Simulation summary

Cs<sub>2</sub>Li<sub>3</sub>At<sub>5</sub> (C2/m) / HSE06 hybrid DFT / calculated E<sub>g</sub>^dir: 3.712 eV
BeZn<sub>3</sub>Se<sub>4</sub> (I-42m), (100) slab, slab thickness = 13.8 Å / HSE06 hybrid DFT / calculated E<sub>g</sub>^dir: 1.956 eV
AuInTe<sub>2</sub> (I-42m), (001) slab, slab thickness = 6.9 Å / HSEsol / calculated E<sub>g</sub>^dir: 2.408 eV
K2Pt (Fm-3m) / vdW-DF3-opt1 / calculated E<sub>g</sub>^dir: 1.361 eV
BaSrSi (Pnma), (100) slab, slab thickness = 12.6 Å / HSE06 hybrid DFT / calculated E<sub>g</sub>^dir: 0.402 eV
MgZn<sub>2</sub>S<sub>2</sub>Te (Imm2), (100) slab, slab thickness = 4.0 Å / HSE06 hybrid DFT / calculated E<sub>g</sub>^dir: 2.970 eV
RbKPtTe<sub>2</sub> (Imm2) / sX-LDA / calculated E<sub>g</sub>^dir: 1.812 eV / direction-averaged hole mass m<sub>h</sub> (harmonic mean): 0.492 m0
InAl<sub>3</sub>P<sub>4</sub> (Cm) / mBEEF / calculated E<sub>g</sub>^dir: 2.355 eV
CuBiS2 (Fdd2), (100) surface, 3.8 Å film / r2SCAN meta-GGA / calculated E<sub>g</sub>^dir: 1.410 eV [experimental value: bulk CuBiS2 (Pnma): band gap 1.65 eV]
Hf<sub>2</sub>PtS<sub>3</sub>Se<sub>3</sub> (Cm) / optB88-vdW / calculated E<sub>g</sub>^dir: 0.958 eV
Pd<sub>2</sub>SeS<sub>3</sub> (Pc), atomically thin sheet, 2L / DFT-LDA / calculated E<sub>g</sub>^dir: 0.847 eV
NaO (Immm), (100) surface, 12.5 Å film / rev-vdW-DF2 / calculated E<sub>g</sub>^dir: 1.362 eV
InSeO3F (P-1), (010) surface, 12.4 Å film / HSE06 hybrid DFT / calculated E<sub>g</sub>^dir: 4.740 eV
strontium tellurate (P2/c), (001) slab, slab thickness = 10.6 Å / HISS+SOC / calculated E<sub>g</sub>^dir: 4.896 eV
Cs<sub>2</sub>SbOF<sub>5</sub> (I4mm) / DFT (PBEsol) / calculated E<sub>g</sub>^dir: 3.230 eV
PtNiS4 (P2/m), sheet, 2 layers / DFT-LDA (remark: doubtful: the gap is so narrow that the bands may be crossed or inverted) / calculated E<sub>g</sub>^dir: 0.422 eV
BaLaCuS<sub>3</sub> (P2<sub>1</sub>/m), (010) slab, slab thickness = 4.1 Å / HSE12s / calculated E<sub>g</sub>^dir: 2.795 eV
MgCdS<sub>2</sub> (R3m), (11-20) slab, slab thickness = 8.1 Å / HSE06 hybrid DFT / calculated E<sub>g</sub>^dir: 3.294 eV
Hg<sub>2</sub>ZnSTe<sub>2</sub> (P3m1), (11-20) slab, slab thickness = 4.4 Å / HSE06 hybrid DFT / calculated E<sub>g</sub>^dir: 2.354 eV
La<sub>2</sub>PbI<sub>2</sub> (P-3m1), atomically thin sheet, 3L / rVV10 / calculated E<sub>g</sub>^dir: 0.331 eV
SrAg<sub>2</sub>Te<sub>2</sub> (P-3m1), (10-11) slab, slab thickness = 3.5 Å / r2SCAN meta-GGA / calculated E<sub>g</sub>^dir: 1.355 eV
CdSiSb2 (I-42d), (110) surface, 9.0 Å film / DFT (PBEsol) / calculated E<sub>g</sub>^dir: 0.413 eV
Br2Cl4PtTl2(1 0 1) surface (I4/mmm, No. 139), 17.1 Å film / HISS / calculated E<sub>g</sub>^dir: 3.292 eV
HfSnS4 (P21/m) / HSE06+D3 / calculated E<sub>g</sub>^dir: 2.422 eV